Calculated properties

compound & symmetry & functional & formation energy per atom [eV/atom] & experimental value \\
\hline
SrTi2SnO6 & Amm2 & r2SCAN & -3.0 & - \\
La2IrSi3 & P6/mmm & r2SCAN & -1.0 & - \\
HgSiO3 & R-3 & r²SCAN0 & -1.9 & - \\
PdZn$_4$O$_5$ & P2/m, monoclinic & r2SCAN & -1.4 & - \\
CdTe (cadmium telluride) & - & r²SCAN+rVV10 & -0.5 & formation enthalpy = -93 kJ/mol \\
CdLu$_3$O & Pm$\bar{3}$m, cubic & r2SCAN & -1.4 & - \\
Ag3In4AsS6 & R3 & r2SCAN & -0.6 & - \\
Sn$_5$Al$_3$Ga$_7$Li$_5$Sb$_5$ & Pmm2, orthorhombic & r²SCAN+rVV10 & -0.2 & - \\